Calculated properties

compound  space group  functional  remark  result
LaScRuO6  P312  DFT (r2SCAN)  -  states at the Fermi level per eV per atom of its element (La 5d) 0.061; states at the Fermi level per eV per atom of its element (La 4f) 0.046; states at the Fermi level per eV per atom of its element (Sc 3d) 0.052; states at the Fermi level per eV per atom of its element (Ru 4d) 1.40; states at the Fermi level per eV per atom of its element (O 2p) 0.36
BaMn₂(P₂O₇)₂  P1̄, No. 2  r²SCAN+U  -  bulk over shear modulus 1.46; longitudinal sound speed 5.77 km/s; transverse sound speed 3.45 km/s; mean sound speed 3.82 km/s; Debye temperature 478 K; minimum lattice thermal conductivity 1.2 W/(m K)
Tm₆UO₁₂  R3̄, No. 148  r²SCAN shifted to the HSE06 gap  4f levels left out  onset of direct absorption at 1 per μm 4.53 eV; calculated onset above band gap 0.81 eV; onset of direct absorption at 10 per μm 4.97 eV; direct absorption at 589 nm 0.00 per μm; efficiency of an ideal solar cell 0.5 μm thick by direct absorption 0.1 %
TlLa₂FeO₆  P2₁/c, No. 14  r²SCAN+U  -  field gradient Vzz (Tl) 4.33 ×10²¹ V/m²; field gradient's asymmetry (Tl) 0.88
RbZn₄(BO₃)₃  P2/c, No. 13  DFT (r2SCAN)  -  shear modulus 24.2 GPa; Young's modulus 64.3 GPa; Poisson ratio 0.33; density 4.00 g/cm³; hydrostatic bulk modulus 53.9 GPa; universal anisotropy index 1.9
Rb₅SmO₄  Pmmn, No. 59  r²SCAN+rVV10 shifted to the HSE06 gap  4f levels left out  onset of direct absorption at 1 per μm 4.05 eV; calculated onset above band gap 1.02 eV; onset of direct absorption at 10 per μm 4.57 eV; direct absorption at 589 nm 0.00 per μm; efficiency of an ideal solar cell 0.5 μm thick by direct absorption 0.5 %
C12H12Cl2CuN2O10  P-1  r²SCAN+rVV10  -  other spins edge below the valence band top 0.13 eV; other spins edge above the conduction band bottom 0.78 eV
ErCu₂In  Fm3̄m, No. 225  DFT (r2SCAN)  -  bulk modulus 99 GPa
L12-ordered NiPd₃  -  DFT (r2SCAN)  -  mean Bader charge (Ni) 0.36 e; mean Bader charge (Pd) -0.12 e
SrBiMnFeO₆  R3, No. 146  r²SCAN + spin-orbit coupling  -  magnetic anisotropy constant -0.061 MJ/m³; magnetic anisotropy energy -0.022 meV per magnetic atom; spin magnetisation 0.80 T
Sc₆Co₇Al₁₆  Fm3̄m, No. 225  DFT (r2SCAN)  -  unscreened plasma energy of free electrons 2.12 eV; lowest plasmon 16.82 eV; sunlight absorbed by an opaque piece 47 %; daylight through a 10 nm film 26 %; mean interband ε2 from 800 to 2500 nm 40
MgPt₃Ga₂  P6/mmm, No. 191  DFT (r2SCAN)  -  elastic constant (C11) 273 GPa; elastic constant (C12) 97.4 GPa; elastic constant (C13) 85.4 GPa; elastic constant (C33) 274 GPa; elastic constant (C44) 45.5 GPa